First-principles data

Task: estimate the B3LYP-D4/C-PCM result for the aqueous oxidation of the Si-Si bond of SiF2-Si on an edge of a ten-atom cage cut from silicon and capped with H, as on a (100) face (a cluster model of silicon) by ClO⁻ (3 further explicit waters, etchant at 1 mol/L, one-step oxidation) (remark: this method missed its lab check; rough, as its top isn't a saddle; only the oxidant's O transfer was searched, and its Cl transfer may be much faster).
Answer: rise in G at 25 °C evaluated between the same two points as the ωB97M-V barrier 44.3 kJ/mol

Q: What does r2SCAN+rVV10 give for a neutral As atom on N's site in clean AlN(10-10) (1.23 nm² cell) (remark: includes a rearrangement of the surface)?
A: The net atomic charge of As from Bader analysis, third layer is -2.30 e.

Task: estimate the DD-r2SCAN result for the complex formed by a S-for-O substitution and a Mg-for-Si substitution (SO–MgSi) in alpha-quartz SiO₂ (space group P3₂21, #154) (in its lowest form at each charge) (remark: the supercell may bias an open shell's anisotropy; not checked against measurements).
Answer: linear strain dependence of the formation energy under in-plane biaxial tension on (001), defect charge -1, Fermi level pinned at the valence band edge -141 meV/%, strain derivative of the defect formation energy for uniaxial stress along [100] (tensile strain positive), charge state -1, EF at the VBM, minimum over defect orientations -108 meV/% and formation energy change per unit tensile strain under [100] uniaxial stress, highest value over orientations, q = -1, EF at the valence band maximum 15 meV/%

Q: What does ωB97M-V/SMD//B3LYP-D4 give for the first intermediate in the aqueous cleavage of the Si-C bond of SiF3-C2H5 (a cluster model of a low-k film, as made or after a plasma) by HF2⁻ (3 further explicit waters, etchant at 1 mol/L, associative path; at this point: adduct)?
A: The Wiberg bond order between the central Si and the leaving C is 0.77, the partial charge on the central Si from IAO population analysis is 1.95 e and the IAO charge on the leaving C is -0.74 e.